Calculated properties

| compound | symmetry | functional | remark | highest zone-center phonon frequency [cm⁻¹] |
|---|---|---|---|---|
| CdMgSrSi$_2$ | P4$_2$/mmc | GGA-PBEsol | without LO-TO splitting | 391 |
| NaMg4PAs2 | P4/mmm | HSE | without LO-TO splitting | 332 |
| MgCePO | R$\bar{3}$m | MACE-MPA-0 (machine-learned potential) | without LO-TO splitting | 339 |
| Ti$_2$SiGeO$_8$ | I$\bar{4}$m2 | MACE-MPA-0+D3(BJ) (machine-learned potential) | without LO-TO splitting | 939 |